Relaxed structures from a DFT study of Zr on Si's site at the 90° Shockley partial in Si (Fd-3m)

They can include metastable forms and reference structures, such as a clean host or a free molecule. Learned potentials proposed many of the starting structures, and made any amorphous part.

The defect in the dipole's cell (Si575Zr), relaxed in r2SCAN:
576
Lattice="18.8433 -18.9121 -0.0004 21.0148 18.9121 -0.0003 0 0 15.3992" pbc="T T T"
Si 16.46 -12.987 0.05
Si 23.084 -12.994 0.046
Si 18.674 -12.201 0.042
Si 25.257 -12.161 0.037
Si 11.932 -9.844 0.037
Si 18.64 -9.842 0
Si 14.17 -9.045 0.003
Si 26.262 9.053 0.016
Si 21.786 9.85 0.003
Si 28.497 9.864 0.039
Si 15.165 12.17 0.029
Si 21.751 12.211 0.041
Si 17.338 13.002 0.038
Si 21.007 -16.152 0.104
Si 16.56 -15.347 0.091
Si 7.474 -6.65 0.057
Si 9.704 -5.782 0.051
Si 9.693 -3.366 0.071
Si 31.82 -2.953 0.079
Si 5.063 -2.747 0.112
Si 35.365 2.761 0.102
Si 8.648 2.898 0.13
Si 30.743 3.38 0.072
Si 4.34 3.566 0.104
Si 30.727 5.798 0.051
Si 32.956 6.669 0.055
Si 23.966 13 0.053
Si 17.237 15.355 0.092
Si 23.866 15.36 0.094
Si 19.414 16.162 0.098
Si 37.943 -0.392 0.184
Si 2.477 0.403 0.194
Si 35.686 0.402 0.239
Si 4.735 -0.391 0.263
Si 31.517 -0.656 0.392
Si 9.089 0.62 0.536
Si 29.342 -0.694 1.24
Si 11.359 0.63 1.426
Si 15.744 -0.392 1.692
Si 26.371 -5.928 1.838
Si 26.425 -3.589 1.8
Si 13.147 -3.468 1.826
Si 19.891 -3.545 1.828
Si 28.642 -2.888 1.781
Si 22.13 -2.754 1.823
Si 15.448 -2.738 1.821
Si 22.433 -0.403 1.786
Si 18.007 0.395 1.757
Si 24.717 0.361 1.763
Si 18.291 2.744 1.819
Si 11.778 2.911 1.785
Si 20.529 3.548 1.836
Si 13.992 3.599 1.803
Si 14.054 5.938 1.841
Si 15.296 -9.834 1.932
Si 21.946 -9.849 1.919
Si 28.52 -9.798 1.862
Si 17.527 -9.055 1.919
Si 24.143 -9.043 1.906
Si 30.73 -6.779 1.851
Si 17.556 -6.691 1.877
Si 24.162 -6.7 1.866
Si 19.788 -5.906 1.868
Si 13.086 -5.848 1.882
Si 25.008 2.722 1.867
Si 27.325 3.482 1.894
Si 20.635 5.908 1.872
Si 27.362 5.869 1.917
Si 16.26 6.704 1.866
Si 22.869 6.697 1.887
Si 9.687 6.798 1.859
Si 16.281 9.048 1.903
Si 22.9 9.062 1.923
Si 11.901 9.816 1.859
Si 18.477 9.854 1.917
Si 25.13 9.851 1.938
Si 17.694 -16.142 2.025
Si 19.892 -15.351 2.021
Si 13.099 -13.01 1.985
Si 19.786 -12.995 1.974
Si 15.324 -12.206 1.969
Si 21.984 -12.202 1.965
Si 10.82 -9.015 1.963
Si 10.827 -6.612 1.964
Si 32.911 -5.981 1.962
Si 6.316 -5.883 1.987
Si 32.851 -3.65 2.038
Si 6.242 -3.511 2.024
Si 34.98 -2.755 2.026
Si 8.463 -2.646 2.033
Si 31.97 2.662 2.022
Si 5.439 2.768 2.039
Si 34.188 3.527 2.015
Si 7.568 3.66 2.042
Si 7.508 5.991 1.969
Si 29.62 6.643 1.969
Si 29.614 9.046 1.964
Si 18.438 12.209 1.958
Si 25.105 12.222 1.972
Si 20.636 13.003 1.971
Si 20.53 15.36 2.016
Si 22.727 16.153 2.026
Si 1.405 -0.399 2.112
Si 39.011 0.409 2.106
Si 34.621 -0.404 2.192
Si 5.803 0.422 2.212
Si 32.333 0.313 2.342
Si 8.084 -0.309 2.395
Zr 27.707 0.624 2.764
Si 12.374 -0.301 3.421
Si 14.668 0.408 3.593
Si 29.623 -3.735 3.733
Si 25.331 -2.88 3.732
Si 12.024 -2.642 3.743
Si 19.082 -0.401 3.686
Si 21.338 0.407 3.702
Si 15 2.752 3.72
Si 17.224 3.539 3.746
Si 10.775 3.759 3.736
Si 25.224 -9.828 3.837
Si 20.839 -9.073 3.84
Si 27.42 -9.052 3.789
Si 14.204 -6.653 3.812
Si 20.855 -6.724 3.8
Si 27.418 -6.733 3.771
Si 29.631 -6.041 3.764
Si 16.456 -5.895 3.798
Si 23.062 -5.945 3.79
Si 23.127 -3.611 3.757
Si 16.551 -3.534 3.752
Si 18.811 -2.751 3.752
Si 25.627 -0.592 3.757
Si 21.615 2.757 3.758
Si 23.88 3.544 3.774
Si 17.327 5.896 3.786
Si 23.977 5.91 3.807
Si 10.781 6.064 3.772
Si 12.999 6.744 3.77
Si 19.542 6.699 3.8
Si 26.227 6.685 3.834
Si 12.999 9.065 3.786
Si 19.572 9.058 3.837
Si 15.198 9.835 3.833
Si 16.553 -15.351 3.943
Si 16.454 -12.993 3.901
Si 23.083 -12.994 3.897
Si 18.667 -12.211 3.893
Si 25.256 -12.161 3.887
Si 18.627 -9.855 3.851
Si 11.948 -9.815 3.888
Si 14.183 -9.028 3.854
Si 7.475 -6.649 3.907
Si 9.706 -5.781 3.902
Si 9.694 -3.366 3.921
Si 31.734 -2.84 3.945
Si 28.544 2.806 3.912
Si 30.824 3.488 3.93
Si 30.768 5.869 3.909
Si 32.986 6.712 3.907
Si 26.258 9.066 3.857
Si 21.787 9.85 3.851
Si 28.498 9.865 3.89
Si 15.165 12.168 3.878
Si 21.752 12.211 3.89
Si 17.337 13.004 3.887
Si 23.967 13.001 3.902
Si 17.237 15.357 3.939
Si 23.867 15.36 3.944
Si 19.414 16.162 3.948
Si 21.007 -16.153 3.954
Si 5.064 -2.746 3.962
Si 37.941 -0.392 4.038
Si 2.477 0.402 4.044
Si 35.358 2.759 3.956
Si 8.649 2.898 3.98
Si 4.34 3.566 3.954
Si 4.736 -0.391 4.113
Si 35.683 0.403 4.097
Si 31.177 -0.557 4.275
Si 9.091 0.62 4.386
Si 28.788 -0.466 4.998
Si 11.361 0.63 5.276
Si 15.744 -0.393 5.543
Si 28.597 -2.786 5.573
Si 22.357 -0.39 5.645
Si 18.007 0.395 5.608
Si 24.594 0.396 5.602
Si 11.778 2.911 5.635
Si 28.52 -9.798 5.711
Si 30.729 -6.779 5.695
Si 17.553 -6.692 5.731
Si 24.156 -6.706 5.72
Si 19.784 -5.907 5.722
Si 26.364 -5.942 5.698
Si 13.086 -5.847 5.733
Si 26.425 -3.61 5.657
Si 13.147 -3.468 5.677
Si 19.884 -3.547 5.687
Si 15.448 -2.738 5.672
Si 22.115 -2.747 5.679
Si 18.29 2.743 5.668
Si 24.981 2.742 5.685
Si 20.527 3.549 5.686
Si 13.993 3.599 5.653
Si 27.267 3.557 5.736
Si 14.054 5.937 5.69
Si 20.634 5.908 5.722
Si 16.261 6.703 5.715
Si 22.867 6.7 5.736
Si 9.687 6.798 5.709
Si 11.901 9.816 5.708
Si 13.1 -13.004 5.838
Si 19.785 -12.997 5.824
Si 15.325 -12.204 5.823
Si 21.983 -12.204 5.816
Si 21.943 -9.852 5.771
Si 15.296 -9.833 5.784
Si 17.526 -9.055 5.772
Si 10.819 -9.011 5.816
Si 24.14 -9.047 5.76
Si 10.828 -6.61 5.816
Si 32.903 -5.962 5.794
Si 6.317 -5.882 5.837
Si 32.834 -3.624 5.849
Si 27.331 5.916 5.773
Si 7.509 5.991 5.819
Si 29.604 6.651 5.823
Si 16.281 9.047 5.752
Si 22.9 9.064 5.772
Si 29.613 9.051 5.82
Si 18.477 9.854 5.766
Si 25.13 9.852 5.788
Si 18.438 12.209 5.806
Si 25.105 12.222 5.821
Si 20.637 13.003 5.82
Si 17.694 -16.143 5.875
Si 19.891 -15.352 5.871
Si 6.244 -3.51 5.874
Si 34.972 -2.753 5.866
Si 8.465 -2.646 5.883
Si 31.975 2.68 5.885
Si 5.439 2.769 5.889
Si 34.193 3.535 5.874
Si 7.569 3.66 5.892
Si 20.53 15.359 5.865
Si 22.728 16.152 5.876
Si 1.407 -0.4 5.963
Si 34.569 -0.411 6.016
Si 39.013 0.409 5.956
Si 32.263 0.315 6.14
Si 5.806 0.422 6.061
Si 8.086 -0.309 6.245
Si 28.008 0.324 7.177
Si 12.376 -0.301 7.272
Si 14.67 0.408 7.445
Si 29.613 -3.695 7.518
Si 25.729 -0.398 7.463
Si 27.424 -9.054 7.641
Si 27.425 -6.735 7.621
Si 29.629 -6.011 7.591
Si 23.092 -5.893 7.639
Si 16.543 -3.539 7.606
Si 23.193 -3.538 7.601
Si 18.801 -2.754 7.608
Si 25.412 -2.746 7.565
Si 12.024 -2.642 7.595
Si 19.057 -0.401 7.553
Si 21.301 0.409 7.569
Si 28.392 2.654 7.61
Si 15.001 2.751 7.57
Si 21.608 2.758 7.61
Si 17.225 3.538 7.597
Si 23.874 3.546 7.614
Si 10.777 3.759 7.586
Si 17.328 5.894 7.635
Si 10.782 6.064 7.622
Si 13 6.744 7.62
Si 13 9.065 7.634
Si 23.084 -12.994 7.747
Si 18.673 -12.203 7.744
Si 25.257 -12.161 7.738
Si 11.93 -9.842 7.739
Si 18.638 -9.843 7.701
Si 25.227 -9.828 7.688
Si 20.852 -9.052 7.691
Si 14.169 -9.045 7.705
Si 14.195 -6.664 7.664
Si 20.879 -6.695 7.65
Si 16.448 -5.902 7.651
Si 23.972 5.913 7.659
Si 19.542 6.698 7.651
Si 26.217 6.71 7.693
Si 19.573 9.057 7.686
Si 26.251 9.082 7.72
Si 15.196 9.842 7.676
Si 21.787 9.85 7.702
Si 28.495 9.87 7.743
Si 15.16 12.179 7.713
Si 21.753 12.21 7.739
Si 17.336 13.005 7.734
Si 21.008 -16.153 7.804
Si 16.559 -15.348 7.793
Si 16.459 -12.988 7.752
Si 7.474 -6.646 7.759
Si 9.705 -5.779 7.753
Si 9.694 -3.365 7.772
Si 31.755 -2.874 7.791
Si 5.065 -2.747 7.811
Si 35.363 2.761 7.806
Si 8.65 2.898 7.83
Si 30.724 3.389 7.767
Si 4.341 3.566 7.804
Si 30.72 5.805 7.755
Si 32.951 6.671 7.756
Si 23.968 12.999 7.753
Si 17.232 15.358 7.782
Si 23.869 15.359 7.793
Si 19.411 16.162 7.794
Si 37.924 -0.394 7.875
Si 2.483 0.403 7.891
Si 35.656 0.398 7.92
Si 4.739 -0.391 7.962
Si 31.309 -0.592 8.164
Si 9.091 0.62 8.236
Si 29.037 -0.603 9.04
Si 11.361 0.63 9.127
Si 15.736 -0.393 9.401
Si 24.664 0.403 9.413
Si 30.726 -6.766 9.529
Si 26.368 -5.923 9.538
Si 26.43 -3.584 9.495
Si 13.145 -3.47 9.529
Si 19.895 -3.543 9.533
Si 28.641 -2.883 9.451
Si 15.444 -2.739 9.525
Si 22.131 -2.739 9.522
Si 22.405 -0.389 9.47
Si 17.995 0.397 9.471
Si 18.287 2.745 9.522
Si 24.976 2.748 9.534
Si 11.78 2.911 9.486
Si 27.275 3.49 9.544
Si 13.995 3.598 9.504
Si 20.525 3.55 9.539
Si 14.055 5.937 9.54
Si 11.899 9.825 9.55
Si 15.295 -9.836 9.633
Si 21.948 -9.846 9.619
Si 28.522 -9.8 9.562
Si 17.526 -9.054 9.621
Si 24.143 -9.039 9.607
Si 17.557 -6.691 9.579
Si 24.164 -6.696 9.566
Si 32.91 -5.978 9.645
Si 13.082 -5.851 9.584
Si 19.789 -5.902 9.57
Si 20.632 5.909 9.575
Si 27.339 5.871 9.596
Si 16.263 6.702 9.562
Si 22.865 6.699 9.589
Si 9.689 6.797 9.56
Si 16.282 9.046 9.594
Si 22.898 9.064 9.625
Si 18.479 9.852 9.615
Si 25.126 9.858 9.648
Si 17.697 -16.142 9.723
Si 19.894 -15.349 9.721
Si 13.094 -13.012 9.684
Si 19.789 -12.994 9.674
Si 15.321 -12.206 9.67
Si 21.986 -12.2 9.665
Si 10.814 -9.019 9.665
Si 10.825 -6.615 9.666
Si 6.316 -5.881 9.689
Si 32.846 -3.646 9.701
Si 6.242 -3.51 9.725
Si 34.978 -2.757 9.716
Si 8.463 -2.645 9.733
Si 31.96 2.665 9.72
Si 5.44 2.768 9.739
Si 34.182 3.528 9.716
Si 7.569 3.66 9.742
Si 7.51 5.991 9.669
Si 29.598 6.637 9.668
Si 29.61 9.041 9.667
Si 18.439 12.207 9.652
Si 25.103 12.226 9.678
Si 20.638 13.001 9.668
Si 20.532 15.358 9.71
Si 22.729 16.151 9.723
Si 1.407 -0.401 9.803
Si 39.013 0.409 9.789
Si 34.611 -0.41 9.879
Si 5.805 0.422 9.912
Si 32.327 0.32 10.028
Si 8.085 -0.309 10.095
Si 12.372 -0.302 11.125
Si 28.046 0.322 11.06
Si 25.758 -0.397 11.303
Si 14.665 0.409 11.3
Si 29.645 -3.739 11.405
Si 23.203 -3.532 11.447
Si 25.427 -2.741 11.416
Si 12.021 -2.643 11.445
Si 19.086 -0.4 11.397
Si 21.344 0.405 11.406
Si 15.001 2.752 11.423
Si 10.776 3.758 11.436
Si 18.64 -9.841 11.55
Si 25.227 -9.826 11.536
Si 20.854 -9.049 11.539
Si 27.423 -9.049 11.488
Si 14.196 -6.664 11.512
Si 20.884 -6.691 11.498
Si 27.424 -6.728 11.466
Si 29.641 -6.045 11.453
Si 16.451 -5.9 11.499
Si 23.099 -5.888 11.486
Si 16.549 -3.537 11.454
Si 18.811 -2.751 11.454
Si 28.404 2.654 11.454
Si 21.615 2.757 11.46
Si 17.226 3.541 11.452
Si 23.876 3.545 11.466
Si 17.326 5.898 11.488
Si 23.975 5.908 11.509
Si 10.782 6.062 11.472
Si 12.998 6.747 11.466
Si 19.543 6.698 11.505
Si 26.23 6.673 11.53
Si 12.998 9.069 11.478
Si 19.571 9.057 11.539
Si 15.201 9.828 11.522
Si 16.558 -15.346 11.64
Si 16.459 -12.986 11.6
Si 23.085 -12.993 11.596
Si 18.674 -12.201 11.592
Si 25.257 -12.16 11.587
Si 11.931 -9.845 11.587
Si 14.17 -9.045 11.554
Si 7.473 -6.652 11.608
Si 9.703 -5.784 11.602
Si 9.692 -3.368 11.622
Si 31.78 -2.897 11.648
Si 30.734 3.385 11.613
Si 30.721 5.801 11.601
Si 32.952 6.669 11.604
Si 26.256 9.057 11.564
Si 21.787 9.847 11.556
Si 28.494 9.861 11.591
Si 15.172 12.158 11.557
Si 21.751 12.209 11.591
Si 17.342 12.999 11.581
Si 23.965 13.001 11.607
Si 17.243 15.351 11.628
Si 23.865 15.361 11.645
Si 19.419 16.16 11.64
Si 21.008 -16.152 11.653
Si 5.062 -2.746 11.661
Si 37.956 -0.393 11.722
Si 2.475 0.402 11.74
Si 35.362 2.762 11.65
Si 8.649 2.898 11.679
Si 4.341 3.567 11.653
Si 4.734 -0.391 11.811
Si 35.706 0.406 11.767
Si 31.339 -0.615 12.017
Si 9.088 0.62 12.087
Si 29.066 -0.62 12.9
Si 11.357 0.63 12.978
Si 15.747 -0.394 13.247
Si 26.438 -3.585 13.346
Si 28.653 -2.894 13.316
Si 22.432 -0.391 13.323
Si 18.013 0.394 13.316
Si 24.701 0.4 13.271
Si 11.778 2.911 13.336
Si 28.52 -9.799 13.41
Si 30.736 -6.784 13.39
Si 17.559 -6.69 13.428
Si 24.166 -6.695 13.415
Si 13.083 -5.851 13.432
Si 19.792 -5.901 13.419
Si 26.372 -5.925 13.389
Si 13.146 -3.47 13.377
Si 19.9 -3.542 13.381
Si 15.446 -2.739 13.372
Si 22.138 -2.739 13.37
Si 18.296 2.743 13.374
Si 24.984 2.744 13.384
Si 20.537 3.544 13.395
Si 27.282 3.471 13.401
Si 13.991 3.602 13.353
Si 14.053 5.941 13.389
Si 20.638 5.905 13.427
Si 27.348 5.855 13.45
Si 16.26 6.706 13.416
Si 22.874 6.69 13.444
Si 9.687 6.797 13.408
Si 11.902 9.811 13.404
Si 13.098 -13.01 13.533
Si 19.788 -12.993 13.522
Si 15.324 -12.205 13.519
Si 21.986 -12.199 13.514
Si 15.296 -9.835 13.482
Si 21.948 -9.845 13.468
Si 17.528 -9.053 13.47
Si 10.815 -9.021 13.513
Si 24.144 -9.039 13.456
Si 10.825 -6.616 13.514
Si 32.925 -6.008 13.489
Si 6.315 -5.883 13.537
Si 32.88 -3.687 13.54
Si 7.509 5.99 13.518
Si 29.602 6.631 13.517
Si 29.611 9.037 13.515
Si 16.279 9.05 13.451
Si 22.901 9.057 13.477
Si 25.132 9.843 13.493
Si 18.476 9.855 13.467
Si 18.437 12.209 13.506
Si 25.105 12.217 13.525
Si 20.635 13.003 13.52
Si 17.697 -16.141 13.572
Si 19.893 -15.349 13.569
Si 6.24 -3.511 13.574
Si 34.996 -2.767 13.563
Si 8.462 -2.646 13.582
Si 31.969 2.669 13.568
Si 5.438 2.768 13.589
Si 34.189 3.532 13.566
Si 7.568 3.659 13.591
Si 20.528 15.359 13.564
Si 22.725 16.154 13.576
Si 1.407 -0.399 13.66
Si 34.661 -0.413 13.71
Si 39.014 0.41 13.651
Si 32.403 0.331 13.83
Si 5.801 0.421 13.761
Si 8.082 -0.309 13.944
Si 28.097 0.277 14.933
Si 12.373 -0.301 14.971
Si 14.667 0.41 15.143
Si 19.094 -0.404 15.246
Si 25.791 -0.411 15.173
Si 27.423 -9.052 15.337
Si 20.884 -6.692 15.348
Si 27.427 -6.733 15.316
Si 29.644 -6.048 15.307
Si 16.45 -5.901 15.347
Si 23.099 -5.892 15.336
Si 29.655 -3.739 15.272
Si 16.548 -3.538 15.301
Si 23.201 -3.536 15.298
Si 18.809 -2.753 15.299
Si 25.426 -2.75 15.268
Si 12.023 -2.642 15.293
Si 21.361 0.396 15.259
Si 28.423 2.635 15.322
Si 21.631 2.748 15.319
Si 15 2.753 15.269
Si 17.224 3.541 15.297
Si 23.903 3.526 15.33
Si 10.774 3.759 15.285
Si 17.326 5.897 15.336
Si 10.78 6.064 15.322
Si 12.998 6.745 15.319
Si 12.999 9.066 15.335
Si 25.226 -9.828 15.385
Si 20.854 -9.05 15.388
Si 14.196 -6.664 15.361
Si 23.987 5.896 15.367
Si 19.542 6.699 15.351
Si 26.24 6.665 15.384
Si 19.571 9.058 15.388
Si 15.197 9.837 15.383
